Simulation summary

a free-standing (010) film of 6 cation layers cut from polar orthorhombic (Pca21) HfO2, polar axis c, with 1 HF taken up on each face per 26 Å² cell
functional: r2SCAN on r2SCAN+rVV10 geometries
remark: not checked against measurements; sensitive to the arrangement of H
magnitude of the difference between its faces' vacuum levels: 0.00 eV

a free-standing (010) film of 6 cation layers cut from polar orthorhombic (Pca21) ZrO2, polar axis c, with 4 H2O taken up on each face per 27 Å² cell
functional: r2SCAN on r2SCAN+rVV10 geometries
remark: not checked against measurements; some molecules are loosely bound and turn easily; sensitive to the arrangement of H
magnitude of the difference between its faces' vacuum levels: 1.47 eV

Pca2_1 Hf0.5Zr0.5O2 (010) slab in vacuum (6 cation layers), polar axis c, Hf and Zr in alternate planes, with 1 H2O taken up on each face per 27 Å² cell
functional: r2SCAN on r2SCAN+rVV10 geometries
remark: not checked against measurements; sensitive to the arrangement of H
magnitude of the difference between its faces' vacuum levels: 0.01 eV

substrate-free TiO2 film (tetragonal rutile, P42/mnm) with (001) orientation and 10 layers of cations, 2×2 cell, with 2 H2O taken up on each face per 84 Å² cell
functional: r2SCAN+rVV10
remark: not checked against measurements; sensitive to the arrangement of H
magnitude of the difference between its faces' vacuum levels: 0.00 eV
change in ionisation energy from the bare film (from the bulk band edge, mean of both faces): 1.10 eV

8-cation-layer α-Al2O3(0001) slab (corundum, R-3c) in vacuum, indexed on a 4.8 × 4.8 × 13.0 Å cell, with 1 × (O replaced by NH) on each face per 20 Å² cell
functional: PBEsol on r2SCAN+rVV10 geometries
remark: not checked against measurements; sensitive to the arrangement of H
magnitude of the difference between its faces' vacuum levels: 0.00 eV